[DFT-PBE] rhombohedral In₃ScO₆ (#155): electron band mass = 0.27 m_e
[DFT-PBE] thallium monoiodide, 2D sheet, +0.5% biaxial strain in its plane: electron band mass = 0.29 m_e
[PBE+D3(BJ)] tetragonal KLaSn₂O₆ (#123): electron band mass = 0.21 m_e
[DFT-PBE] trigonal Mg₆Se₅Te (#156): electron band mass = 0.19 m_e
[DFT-PBE] orthorhombic Ga₂Al₃P₂As₃ (#44), -3% biaxial strain in the (100) plane: electron band mass = 0.34 m_e
[DFT-PBEsol] tetragonal Li₆O₂ClBr (#123), +2% biaxial strain in the (001) plane, other dimensions held (remark: doubtful): electron band mass = 0.43 m_e
[DFT (LDA)] cubic LuNiP (#216): electron band mass = 0.61 m_e
[DFT-PBEsol] rhombohedral SrCd₄S₅ (#166): electron band mass = 0.26 m_e
[rev-vdW-DF2] orthorhombic WMo₃S₈ (#25), +0.75% biaxial strain in the (010) plane (remark: doubtful): electron band mass = 0.72 m_e
[DFT-r2SCAN] orthorhombic HfWO₅ (#26) (remark: doubtful): electron band mass = 1.05 m_e
[DFT (LDA)] rhombohedral Tl₃AsS₃ (#160), +2% biaxial strain in the (11-20) plane, other dimensions held: electron band mass = 0.34 m_e
[rVV10] orthorhombic lead zirconate titanate 50/50 (#25) (remark: doubtful): electron band mass = 0.52 m_e
[PBE+D3(BJ)] GaCdInO4 (R3m), at 7.5 GPa: electron band mass = 0.18 m_e
[DFT-PBE] monoclinic Li₆Hf₂O₇ (#15), +1.2% uniaxial strain along [100]: electron band mass = 0.84 m_e
[DFT (LDA)] Al2PAs (R3m): electron band mass = 0.32 m_e
[rev-vdW-DF2] GeBiSbS4 (R3m) (remark: doubtful: the gap is so narrow that the bands may be inverted): electron band mass = 1.30 m_e
[revPBE] rhombohedral LaYAl₂O₆ (#155), +1.2% uniaxial strain along [0001]: electron band mass = 1.31 m_e
[DFT-PBE] tetragonal Ba₂ZrTiO₆ (#99) (remark: doubtful): electron band mass = 0.73 m_e
[r2SCAN+rVV10] orthorhombic Al₃B₅N₈ (#38), at 2 GPa: electron band mass = 0.54 m_e
[AM05] orthorhombic Cs₂AgTaS₄ (#70), +1.5% uniaxial strain along [100]: electron band mass = 2.73 m_e
[DFT-r2SCAN] tetragonal hafnium zirconate (#115), -0.8% uniaxial strain along [110]: electron band mass = 0.93 m_e
[LAK] tetragonal Hf₂SnSiO₈ (#119), -4.5% biaxial strain in the (110) plane, other dimensions held: electron band mass = 0.61 m_e
[vdW-DF-cx] Pb2TiSnO6 (Pmm2), +1% biaxial strain in the (010) plane: electron band mass = 0.61 m_e
[DFT-PBEsol] monoclinic In₂GeSiO₇ (#8): electron band mass = 0.29 m_e